V4MoAl [P4/mmm], neutral V-on-Al antisite, 24-atom cell, from the pure elements by PBEsol => ΔE_f 0.50 eV
cadmium zinc telluride CdZn₂Te₃ [Imm2], (010) surface plane, t_film = 6.6 Å by r2SCAN => surface energy γ 0.32 J/m²
cubic indium germanate, substitutional Co on the In site, 1 out of 8 by HSE06 => unit-cell parameter a 9.683 Å, mean dopant–neighbour distance over the 2 closest atoms 1.981 Å, change in average atomic volume -1.094 %
TiGeTe₄ [Cmc2₁], sheet, 2-layer stack by LDA => E_vac − E_VBM 4.80 eV
platinum gallium silicide Pt₆Ga₈Si [R3̄] by MS0 => computed energy gap 0.00 eV
tin germanide SnGe₃ [C2], (100) surface plane, H-terminated 4.2 Å slab by HSE06 => electron affinity χ 2.89 eV
intermetallic Fe₃PtNi₈ [P2/m], neutral Fe-on-Ni antisite (site 5 of 5), 24-atom supercell, elemental reference states by MACE-MPA-0 (machine-learned potential) => ΔE_f 0.23 eV
strontium silver bismuth fluoride SrAg₂BiF₈ [P1̄], neutral Bi-on-Ag antisite, 36 atoms/cell by r2SCAN-L => mean density of states in a window of roughly ±0.4 eV centred on E_F 0.505 states/eV per atom
intermetallic Ti₃Pd₄In₂ [P3̄m1], (101̄0) surface plane, t_film = 3.8 Å by HSE06 => mean density of states in a window of roughly ±0.2 eV centred on E_F 0.355 states/eV per atom, near-E_F spin polarization -8.00 %, maximum site-projected spin moment 1.096 μ_B
intermetallic YRhPdZn [F4̄3m], (110) surface plane, t_film = 11.4 Å by PBEsol => electron work function 3.70 eV
ScAuIn [P63/mmc], (11-20) surface, 9.5 Å film by HISS (remark: doubtful: it includes the strain energy of another functional's geometry) => surface energy γ 1.20 J/m²
intermetallic MgScRhPd [F4̄3m], (110) surface plane, t_film = 11.2 Å by r2SCAN+SOC => computed energy gap 0.00 eV
wurtzite magnesium telluride, substitutional Rh on the Mg site, 1 out of 18 by r2SCAN+D3(BJ) => total magnetization of the cell 3 μ_B, maximum site-projected spin moment 1.702 μ_B
cadmium mercury telluride Cd₅HgTe₆ [P1] by HSE06 => computed width of the largest electronic gap close to E_F 1.138 eV, computed highest occupied to lowest unoccupied eigenvalue gap 1.138 eV
CaBiS2Br [C2/m], As substituting for S (4-fold site), 1 in 12 by SevenNet-0 (machine-learned potential) => substitution energy 1.77 eV
Y₂Sc₂CSb₂ [I4/mmm], (100) surface plane, t_film = 6.7 Å by r2SCAN => mean density of states in a window of roughly ±0.2 eV centred on E_F 0.691 states/eV per atom